{"compound": "the reaction CH2CH(CH2)O* → CH2CHCH2* + O* on Mo(321)", "method": "optB88-vdW//rev-vdW-DF2", "remark": "the same calculation in rev-vdW-DF2 missed its lab check", "intrinsic activation energy of the surface step, from the adsorbed reactant [eV]": 0.18}
{"compound": "AlFI(a) → AlF(a) + I(a) on NiAl(110)-Al/Ni", "method": "rev-vdW-DF2", "remark": "this method missed its lab check", "intrinsic activation energy of the surface step, from the adsorbed reactant [eV]": 0.15}
{"compound": "the reaction cyclo[C(CH2CH2)CHCHCHCH]* → cyclo[C(CHCH2)CHCHCHCH]* + H* on Ru(10-11)", "method": "r2SCAN+rVV10//rev-vdW-DF2", "remark": "the same calculation in rev-vdW-DF2 missed its lab check", "intrinsic activation energy of the surface step, from the adsorbed reactant [eV]": 0.29}
{"compound": "reaction Al(EtCp)Cl2* → Al(EtCp)Cl* + Cl* on Al/Co-terminated CoAl(110)", "method": "RPBE//rev-vdW-DF2", "intrinsic activation energy of the surface step, from the adsorbed reactant [eV]": 0.11, "Ea,app (from the gas-phase reactant) [eV]": -1.00}
{"compound": "c-[CCHCH(O)CHCHCH]* → CHCHCHCCHCHO* on Ir(111)", "method": "rev-vdW-DF2", "remark": "this method missed its lab check", "intrinsic activation energy of the surface step, from the adsorbed reactant [eV]": 1.04}
{"compound": "reaction TiCpCl3* → TiCpCl2* + Cl* on Si-terminated C49-TiSi2(021) (axes a < c < b)", "method": "RPBE//rev-vdW-DF2", "remark": "DFT didn't follow the whole path; the reactant is unbound in this method, so this means little", "intrinsic activation energy of the surface step, from the adsorbed reactant [eV]": 0.19}
{"compound": "*SiIOCH₃ → *CH₃O + *SiI on the Si-terminated (10-12) facet of NbSi₂", "method": "r2SCAN+rVV10//rev-vdW-DF2", "remark": "the same calculation in rev-vdW-DF2 missed its lab check; the surface itself rearranges; the barrier may be too low, as DFT didn't follow the whole path", "intrinsic activation energy of the surface step, from the adsorbed reactant [eV]": 0.06}
{"compound": "Al(CH₃CH(CH₂)CH₃)Cl* and Cl* formation from Al(CH₃CH(CH₂)CH₃)Cl₂* on the Al₃Sc(111) surface terminated by aluminum and scandium", "method": "r2SCAN+rVV10//rev-vdW-DF2", "remark": "the same calculation in rev-vdW-DF2 missed its lab check", "intrinsic activation energy of the surface step, from the adsorbed reactant [eV]": 0.11, "Ea,app (from the gas-phase reactant) [eV]": -1.87}
{"compound": "MoO(NH₂)* rearrangement to Mo(NH)(OH)* over Mo/N-terminated β-Mo₂N(001)", "method": "rev-vdW-DF2", "remark": "this method missed its lab check; a much lower path may exist", "intrinsic activation energy of the surface step, from the adsorbed reactant [eV]": 2.57}
{"compound": "reaction Al(hfac)* → Al* + hfac* on Rh(111)", "system": "hfac: hexafluoroacetylacetonate", "method": "r2SCAN+rVV10//rev-vdW-DF2", "remark": "the same calculation in rev-vdW-DF2 missed its lab check; the slab's lower magnetic state isn't used", "intrinsic activation energy of the surface step, from the adsorbed reactant [eV]": 1.60}
{"compound": "cleavage of fluorine from surface-bound SiCl₂F₂, with SiCl₂F and F both staying adsorbed, on CoSi₂(111) terminated by silicon", "method": "optB88-vdW//rev-vdW-DF2", "remark": "the same calculation in rev-vdW-DF2 missed its lab check", "intrinsic activation energy of the surface step, from the adsorbed reactant [eV]": 1.14, "Ea,app (from the gas-phase reactant) [eV]": 0.72}
{"compound": "CH₃NH(a) → CH₃N(a) + H(a) on IrAl(110)-Al/Ir", "method": "RPBE//rev-vdW-DF2", "intrinsic activation energy of the surface step, from the adsorbed reactant [eV]": 0.94}
{"compound": "cleavage of CH₂NH₂* into CH₂* and NH₂* on PtSi(011) terminated by Si (axis convention b < a < c)", "method": "rev-vdW-DF2", "remark": "this method missed its lab check", "intrinsic activation energy of the surface step, from the adsorbed reactant [eV]": 0.75}
{"compound": "reaction CH2C(C)CH2* → CH2C(C)CH* + H* on Al-terminated RuAl(100) precovered with 1.9 tmm per nm²", "system": "1.07 nm² cell, tmm: trimethylenemethane", "method": "rev-vdW-DF2", "remark": "this method missed its lab check on clean surfaces' barriers", "intrinsic activation energy of the surface step, from the adsorbed reactant [eV]": 1.81, "reverse activation barrier from the separately adsorbed products [eV]": 0.44, "ΔEa,app (covered − clean), with gas-phase reference states [eV]": 0.02}
{"compound": "cleavage of chlorine from surface-bound SiCl₂F, with SiClF and Cl both staying adsorbed, on TaSi₂(10-12) terminated by silicon", "method": "rev-vdW-DF2", "remark": "this method missed its lab check", "intrinsic activation energy of the surface step, from the adsorbed reactant [eV]": 0.17}
{"compound": "the reaction Ni(acac)2* → Ni(acac)* + acac* on Ni/Si-terminated NiSi(111)", "system": "acac: acetylacetonate", "method": "r2SCAN+rVV10//rev-vdW-DF2", "remark": "the same calculation in rev-vdW-DF2 missed its lab check; an adsorbed state has a lower form, perhaps behind a barrier; DFT didn't follow the whole path; the top lies below the separated reactants or products", "intrinsic activation energy of the surface step, from the adsorbed reactant [eV]": -0.23}
{"compound": "reaction CH₃CH₂CH₂CH₃* → CH₃CH₂CH₂CH₂* + H* on Ru/Si-terminated CsCl-type RuSi(110)", "method": "RPBE//rev-vdW-DF2", "remark": "the reactant is unbound in this method, so this means little", "intrinsic activation energy of the surface step, from the adsorbed reactant [eV]": 1.28}
{"compound": "reaction Al(iPr-amd)* → Al* + iPr-amd* on Cu(111)", "system": "iPr-amd: N,N'-diisopropylacetamidinate", "method": "RPBE//rev-vdW-DF2", "intrinsic activation energy of the surface step, from the adsorbed reactant [eV]": 2.74}
{"compound": "loss of a C atom from CHC* to the Al-terminated Al₃Ta(110) surface, leaving CH* + C*", "method": "r2SCAN+rVV10//rev-vdW-DF2", "remark": "the same calculation in rev-vdW-DF2 missed its lab check; the saddle has no imaginary mode on a rigid slab", "intrinsic activation energy of the surface step, from the adsorbed reactant [eV]": 1.25}
{"compound": "the reaction W(CO)6* → W(CO)5* + CO* on Si-terminated tetragonal WSi2(112)", "method": "rev-vdW-DF2", "remark": "this method missed its lab check; the barrier may be far too high, as the path may not begin at the reactant's lowest pose", "intrinsic activation energy of the surface step, from the adsorbed reactant [eV]": 0.28, "Ea,app (from the gas-phase reactant) [eV]": -0.47}
{"compound": "CH₃CC(a) → CH₂CC(a) + H(a) on the W(110) facet", "method": "RPBE//rev-vdW-DF2", "intrinsic activation energy of the surface step, from the adsorbed reactant [eV]": 0.84}
{"compound": "dissociation step *COH → *OH + *C on the (110) facet of RhAl terminated by both Al and Rh", "method": "rev-vdW-DF2", "remark": "this method missed its lab check", "intrinsic activation energy of the surface step, from the adsorbed reactant [eV]": 0.99}
{"compound": "CCHCH₂O(a) → CCHCHO(a) + H(a) on the Co(0001) facet", "method": "rev-vdW-DF2", "remark": "this method missed its lab check", "intrinsic activation energy of the surface step, from the adsorbed reactant [eV]": 0.74}
{"compound": "surface reaction HBr(ads) → Br(ads) + H(ads) on Si-terminated Mo₃Si(110)", "method": "rev-vdW-DF2", "remark": "this method missed its lab check", "intrinsic activation energy of the surface step, from the adsorbed reactant [eV]": 0.02, "Ea,app (from the gas-phase reactant) [eV]": -0.35}